Relaxed structures from a DFT study of a free-standing 0.83 nm diameter [100] nanowire of AuAl2 (Fm-3m); 18 atoms per repeat

They can include metastable forms, forms that only their symmetry keeps from distorting, and reference structures, such as a clean host or a free molecule. Many lattices were held, and may come from another functional.

A wire (12 Al and 6 Au atoms), relaxed in PBEsol:
18
Lattice="6.0043 0 0 0 18.9 0 0 -9.45 16.3679" pbc="T F F"
Al 1.398 3.652 5.961
Al 4.607 3.652 5.961
Au 3.002 5.649 6.041
Al 1.376 7.55 6.045
Al 4.628 7.55 6.045
Au 3.002 1.732 6.3
Al 1.372 1.381 8.184
Al 4.633 1.381 8.184
Au 0 3.637 8.184
Al 1.555 5.656 8.184
Al 4.449 5.656 8.184
Au 0 7.773 8.184
Au 3.002 1.731 10.068
Au 3.002 5.649 10.327
Al 1.376 7.55 10.323
Al 4.628 7.55 10.323
Al 1.398 3.652 10.407
Al 4.606 3.652 10.407

A wire (12 Al and 6 Au atoms), relaxed in r2SCAN:
18
Lattice="6.0043 0 0 0 18.9 0 0 -9.45 16.3679" pbc="T F F"
Al 1.401 3.651 5.972
Al 4.603 3.651 5.972
Au 3.002 5.661 6.029
Al 1.361 7.532 6.04
Al 4.643 7.532 6.04
Au 3.002 1.725 6.315
Al 1.357 1.387 8.184
Al 4.647 1.387 8.184
Au 0 3.677 8.184
Al 1.572 5.669 8.184
Al 4.433 5.669 8.184
Au 0 7.756 8.184
Au 3.002 1.725 10.052
Au 3.002 5.661 10.339
Al 1.361 7.532 10.328
Al 4.643 7.532 10.328
Al 1.401 3.651 10.396
Al 4.603 3.651 10.396
